{"formula": "ZrTi2Nb6", "sg": "C2/m", "xc": "r²SCAN+SOC", "V/N [A^3/atom]": 18.3}